Calculated properties

[r2SCAN] Mn6RhGa (#123): total magnetic moment per atom = 0.97 Bohr magnetons per atom